Formula & Symmetry & Case & Method & Result \\
\hline
Ta$_{2}$Mo$_{3}$ & Fmmm, orthorhombic & - & MACE-MPA-0 (machine-learned potential) & formation energy -0.06 eV/atom \\
AlBiO$_{3}$ & C2/m, monoclinic & (001) plane strained biaxially by -1% & evGW0@r²SCAN & theoretical smallest direct gap 4.623 eV \\